- amorphous HfO2 on amorphous Al2O3, O atom (bonded to 4 Al at 1.81 to 2.11 Å; 3.9 Å into the amorphous Al2O3 from the interface) in a stack: PBEsol ΔSCF on HSE06 geometries (remark: atoms' shifts narrowly missed their lab check; one small model of the interface) O 1s binding energy shift relative to the average inside the amorphous Al2O3 0.60 eV, initial-state (IS) term of the O 1s core-level shift (CLS) with the mean line inside the amorphous Al2O3 taken as zero 0.58 eV, screening contribution to the O 1s binding energy shift relative to the average in the amorphous Al2O3 interior 0.02 eV
- interstitial H defect in the near-interface region of an amorphous Al2O3/bixbyite In2O3(001) stack, d = 1.2 Å from interface 1 into a-Al2O3, bonding: 1 O (q = +1), 2 In (q = -1): HISS (remark: one site in one model; one charge is only metastable; the same calculation in HSE06 missed its lab check) thermodynamic charge transition level ε(+1/0) above the valence-band maximum of bixbyite In2O3 6.50 eV